Simulation summary

Formula, Symmetry, System, Method, Adsorption energy of whole NH3 in r2SCAN [eV]
Al1 Fe1 Si1, I4mm, (110) face, r²SCAN, -0.71
Ca1 Hf2 P3, P-3m1, (10-12) face, r²SCAN, -1.15